Simulation summary

tetragonal tellurium dioxide (110)/tetragonal calcium molybdate (112) junction; r²SCAN+rVV10 with HSE06 band edges; band offset VBM(TeO<sub>2</sub>) − VBM(CaMoO<sub>4</sub>) 1.00 eV; band offset CBM(TeO<sub>2</sub>) − CBM(CaMoO<sub>4</sub>) 0.30 eV
hexagonal sodium peroxide (0001)/orthorhombic InGaN<sub>2</sub>(100) [wurtzite (11-20)] junction; r²SCAN+rVV10 with HSE06 band edges; band offset VBM(NaO) − VBM(InGaN<sub>2</sub>) -1.29 eV; band offset CBM(NaO) − CBM(InGaN<sub>2</sub>) 1.09 eV
I-42d CdSnP2(100) on P-4m2 AlInAs2(001) [zincblende (100)], fit 3; r²SCAN+rVV10 with dielectric-dependent hybrid r²SCAN band edges (remark: not checked against measurements); band offset VBM(CdSnP<sub>2</sub>) − VBM(AlInAs<sub>2</sub>) -0.11 eV; band offset CBM(CdSnP<sub>2</sub>) − CBM(AlInAs<sub>2</sub>) -0.41 eV
cubic lead sulfide (111)/monoclinic Bi<sub>2</sub>Se<sub>3</sub>O<sub>10</sub>(100) junction; r²SCAN+rVV10 with HSE06 band edges; band offset VBM(PbS) − VBM(Bi<sub>2</sub>Se<sub>3</sub>O<sub>10</sub>) 4.30 eV
P63/mmc MoTe2(0001) on P-3m1 Li2CeN2(0001); r²SCAN+rVV10 with HSE06 band edges; band offset VBM(MoTe<sub>2</sub>) − VBM(Li<sub>2</sub>CeN<sub>2</sub>) -0.44 eV; band offset CBM(MoTe<sub>2</sub>) − CBM(Li<sub>2</sub>CeN<sub>2</sub>) -1.91 eV
Pna21 CdP2(100) on R-3c Al2O3(11-23); r²SCAN+rVV10 with HSE06 band edges; band offset VBM(CdP<sub>2</sub>) − VBM(Al<sub>2</sub>O<sub>3</sub>) 2.99 eV; band offset CBM(CdP<sub>2</sub>) − CBM(Al<sub>2</sub>O<sub>3</sub>) -3.09 eV
monoclinic strontium metaniobate (101)/orthorhombic InGaN<sub>2</sub>(110) [wurtzite (10-10)] junction; r²SCAN+rVV10 with HSE06 band edges; band offset VBM(SrNb<sub>2</sub>O<sub>6</sub>) − VBM(InGaN<sub>2</sub>) -2.45 eV; band offset CBM(SrNb<sub>2</sub>O<sub>6</sub>) − CBM(InGaN<sub>2</sub>) 0.46 eV
monoclinic Cu<sub>2</sub>SiSe<sub>3</sub>(010)/cubic boron phosphide (110) junction; r²SCAN+rVV10 with HSE06 band edges; band offset VBM(Cu<sub>2</sub>SiSe<sub>3</sub>) − VBM(BP) 0.16 eV; band offset CBM(Cu<sub>2</sub>SiSe<sub>3</sub>) − CBM(BP) -0.38 eV
cubic titanium cobalt antimonide (100)/orthorhombic LaOS(201) junction; r²SCAN+rVV10 with HSE06 band edges; band offset VBM(TiCoSb) − VBM(LaOS) 0.17 eV; band offset CBM(TiCoSb) − CBM(LaOS) -0.95 eV
rhombohedral aluminum fluoride (10-14)/tetragonal scandium vanadate (101) junction; r²SCAN+rVV10 with HSE06 band edges; band offset VBM(AlF<sub>3</sub>) − VBM(ScVO<sub>4</sub>) -3.26 eV; band offset CBM(AlF<sub>3</sub>) − CBM(ScVO<sub>4</sub>) 3.34 eV
Pnma Sb2Se3(100) on I-4 Cu2ZnGeTe4(001); r²SCAN+rVV10 with HSE06 band edges; band offset VBM(Sb<sub>2</sub>Se<sub>3</sub>) − VBM(Cu<sub>2</sub>ZnGeTe<sub>4</sub>) -1.04 eV; band offset CBM(Sb<sub>2</sub>Se<sub>3</sub>) − CBM(Cu<sub>2</sub>ZnGeTe<sub>4</sub>) -0.09 eV
tetragonal strontium peroxide (001)/tetragonal lead titanate (100) junction; r²SCAN+rVV10 with HSE06 band edges; band offset VBM(SrO<sub>2</sub>) − VBM(PbTiO<sub>3</sub>) -0.38 eV; band offset CBM(SrO<sub>2</sub>) − CBM(PbTiO<sub>3</sub>) 1.47 eV
cubic sodium hydride (100)/tetragonal Ba<sub>2</sub>HfS<sub>4</sub>(001) junction; r²SCAN+rVV10 with HSE06 band edges; band offset VBM(NaH) − VBM(Ba<sub>2</sub>HfS<sub>4</sub>) -0.21 eV; band offset CBM(NaH) − CBM(Ba<sub>2</sub>HfS<sub>4</sub>) 3.06 eV
rhombohedral KNdS<sub>2</sub>(10-14)/trigonal CaMg<sub>2</sub>As<sub>2</sub>(10-11) junction; r²SCAN+rVV10 with HSE06 band edges (remark: 4f levels left out); band offset VBM(KNdS<sub>2</sub>) − VBM(CaMg<sub>2</sub>As<sub>2</sub>) -1.81 eV; band offset CBM(KNdS<sub>2</sub>) − CBM(CaMg<sub>2</sub>As<sub>2</sub>) -0.58 eV
monoclinic hafnium triselenide (001)/rhombohedral GST124(0001) junction; r²SCAN+rVV10 with HSE06 band edges; band offset VBM(HfSe<sub>3</sub>) − VBM(GeSb<sub>2</sub>Te<sub>4</sub>) -0.69 eV
Pbca PdS2(001) on P4/nmm CaHCl(001); r²SCAN+rVV10 with HSE06 band edges; band offset VBM(PdS<sub>2</sub>) − VBM(CaHCl) 1.92 eV; band offset CBM(PdS<sub>2</sub>) − CBM(CaHCl) -2.10 eV
cubic ruthenium monosilicide (100)/tetragonal Ca<sub>4</sub>P<sub>2</sub>O(001) junction; r²SCAN+rVV10 with HSE06 band edges; band offset VBM(RuSi) − VBM(Ca<sub>4</sub>P<sub>2</sub>O) 0.77 eV; band offset CBM(RuSi) − CBM(Ca<sub>4</sub>P<sub>2</sub>O) -0.57 eV
tetragonal SrZnF<sub>4</sub>(112)/hexagonal cadmium selenide (11-20) junction; r²SCAN+rVV10 with HSE06 band edges; band offset VBM(SrZnF<sub>4</sub>) − VBM(CdSe) -3.52 eV; band offset CBM(SrZnF<sub>4</sub>) − CBM(CdSe) 2.68 eV
rhombohedral boron subarsenide (01-12)/orthorhombic cobalt sulfarsenide (120) junction; r²SCAN+rVV10 with HSE06 band edges; band offset VBM(B<sub>6</sub>As) − VBM(CoAsS) -0.96 eV; band offset CBM(B<sub>6</sub>As) − CBM(CoAsS) 0.65 eV
trigonal Mg<sub>4</sub>Ta<sub>2</sub>O<sub>9</sub>(0001)/monoclinic lanthanum oxyorthosilicate (010) junction; r²SCAN+rVV10 with HSE06 band edges; band offset VBM(Mg<sub>4</sub>Ta<sub>2</sub>O<sub>9</sub>) − VBM(La<sub>2</sub>SiO<sub>5</sub>) -0.64 eV; band offset CBM(Mg<sub>4</sub>Ta<sub>2</sub>O<sub>9</sub>) − CBM(La<sub>2</sub>SiO<sub>5</sub>) -0.99 eV
cubic bismuth germanate (110)/cubic bismuth orthosilicate (110) junction; r²SCAN+rVV10 with HSE06 band edges; band offset VBM(Bi<sub>4</sub>Ge<sub>3</sub>O<sub>12</sub>) − VBM(Bi<sub>4</sub>Si<sub>3</sub>O<sub>12</sub>) 0.28 eV
cubic iron monosilicide (110)/cubic cuprous oxide (110) junction; r²SCAN+rVV10 with HSE06 band edges; band offset VBM(FeSi) − VBM(Cu<sub>2</sub>O) 0.11 eV; band offset CBM(FeSi) − CBM(Cu<sub>2</sub>O) -0.38 eV
Fm-3m Na2S(111) on R-3 Te4O9(0001); r²SCAN+rVV10 with HSE06 band edges; band offset VBM(Na<sub>2</sub>S) − VBM(Te<sub>4</sub>O<sub>9</sub>) 1.46 eV; band offset CBM(Na<sub>2</sub>S) − CBM(Te<sub>4</sub>O<sub>9</sub>) 1.43 eV
tetragonal yttrium orthovanadate (100)/rhombohedral RbNdS<sub>2</sub>(0001) junction; r²SCAN+rVV10 with HSE06 band edges (remark: 4f levels left out); band offset VBM(YVO<sub>4</sub>) − VBM(RbNdS<sub>2</sub>) -3.83 eV; band offset CBM(YVO<sub>4</sub>) − CBM(RbNdS<sub>2</sub>) -2.45 eV
titanium dioxide (112) [I4<sub>1</sub>/amd]/orthorhombic AlGaN<sub>2</sub>(100) [wurtzite (11-20)] junction; r²SCAN+rVV10 with HSE06 band edges; band offset VBM(TiO<sub>2</sub>) − VBM(AlGaN<sub>2</sub>) -0.97 eV; band offset CBM(TiO<sub>2</sub>) − CBM(AlGaN<sub>2</sub>) -1.76 eV
orthorhombic silver thiophosphate (010)/tetragonal calcium molybdate (112) junction; r²SCAN+rVV10 with HSE06 band edges; band offset VBM(Ag<sub>3</sub>PS<sub>4</sub>) − VBM(CaMoO<sub>4</sub>) 2.56 eV; band offset CBM(Ag<sub>3</sub>PS<sub>4</sub>) − CBM(CaMoO<sub>4</sub>) 0.04 eV
tetragonal zinc silicon arsenide (110)/tetragonal zinc tin phosphide (110) junction; r²SCAN+rVV10 with HSE06 band edges (remark: not checked against measurements); band offset VBM(ZnSiAs<sub>2</sub>) − VBM(ZnSnP<sub>2</sub>) 0.21 eV; band offset CBM(ZnSiAs<sub>2</sub>) − CBM(ZnSnP<sub>2</sub>) 0.19 eV
cubic ruthenium ditelluride (100)/cubic strontium telluride (100) junction; r²SCAN+rVV10 with HSE06 band edges; band offset VBM(RuTe<sub>2</sub>) − VBM(SrTe) 0.05 eV; band offset CBM(RuTe<sub>2</sub>) − CBM(SrTe) -1.44 eV
cubic zinc telluride (110)/tetragonal InGaSb<sub>2</sub>(100) [zincblende (110)] junction, coincidence cell 2; r²SCAN+rVV10 with HSE06 band edges (remark: not checked against measurements); band offset VBM(ZnTe) − VBM(InGaSb<sub>2</sub>) -0.84 eV; band offset CBM(ZnTe) − CBM(InGaSb<sub>2</sub>) 1.08 eV
tetragonal silver aluminum selenide (103)/tetragonal silver gallium sulfide (103) junction, coincidence cell 2; DFT-HSE06 (remark: not checked against measurements); band offset VBM(AgAlSe<sub>2</sub>) − VBM(AgGaS<sub>2</sub>) 0.23 eV; band offset CBM(AgAlSe<sub>2</sub>) − CBM(AgGaS<sub>2</sub>) 0.26 eV
rhombohedral rubidium iodate (11-20)/cubic lead selenide (110) junction; r²SCAN+rVV10 with HSE06 band edges; band offset VBM(RbIO<sub>3</sub>) − VBM(PbSe) -2.85 eV
monoclinic gallium oxide (100)/monoclinic strontium dialuminate (100) junction; r²SCAN+rVV10 with HSE06 band edges; band offset VBM(Ga<sub>2</sub>O<sub>3</sub>) − VBM(SrAl<sub>4</sub>O<sub>7</sub>) -0.89 eV; band offset CBM(Ga<sub>2</sub>O<sub>3</sub>) − CBM(SrAl<sub>4</sub>O<sub>7</sub>) -2.31 eV